Within HSE06 (partly with r2SCAN force constants) + T-matrix and Boltzmann transport, tantalum incorporated on the carbon sublattice in 3C-silicon carbide in F4̄3m (1E20 defects/cm3 of charge +3, Ta shifted off its lattice site (interstitial-like, adjacent vacancy), phonon scattering by carriers not included) (remark: the same calculation in r2SCAN missed its lab check on dopants that give free carriers; the defect's scattering is probably a little low; may not be converged in the phonon mesh) is found to have a lattice thermal conductivity κL at 200 K of 141 W/mK, a lattice thermal conductivity κL at 400 K of 100 W/mK and a lattice thermal conductivity κL at 600 K of 80.7 W/mK.
Zinc incorporated on the gallium sublattice in zinc blende gallium(III) phosphide (charge -1, defect conc. 1E20 cm-3, w/o free-carrier scattering) was studied in r2SCAN + T-matrix and Boltzmann transport (remark: this method missed its lab check on dopants that give free carriers; the defect's scattering is probably a little low), where its lattice thermal conductivity κL at 200 K equals 148 W/mK, its lattice thermal conductivity κL at 400 K equals 66.0 W/mK and its lattice thermal conductivity κL at 600 K equals 40.4 W/mK.
Boron incorporated on the aluminum sublattice in wurtzite aluminum nitride (charge state 0, defect concentration 1×10²⁰ cm⁻³, orientational average) was studied in PBEsol (partly with r2SCAN force constants) + T-matrix and Boltzmann transport (remark: the same calculation in r2SCAN missed its lab check), where its lattice thermal conductivity κL at 200 K equals 413 W/mK, its lattice thermal conductivity κL at 400 K equals 164 W/mK and its lattice thermal conductivity κL at 600 K equals 104 W/mK.
The aluminum monovacancy (V_Al) in zinc blende aluminum arsenide (charge -3, defect conc. 1E20 cm-3, w/o free-carrier scattering) was studied in r2SCAN + T-matrix and Boltzmann transport (remark: this method missed its lab check on dopants that give free carriers; the defect's scattering is probably a little low; the change in the bonds probably reaches beyond the atoms calculated; a lower structure may have been missed; this charge state may not be the stable one), where its lattice thermal conductivity κL at 200 K equals 40.1 W/mK, its lattice thermal conductivity κL at 400 K equals 24.4 W/mK and its lattice thermal conductivity κL at 600 K equals 18.2 W/mK.